Crystal & Space group & Theory & Debye temperature ΘD from the average sound velocity [K] \\
\hline
Ge8SiC & Imm2, #44 & PET-OMat-S (machine-learned potential) & 376.0 \\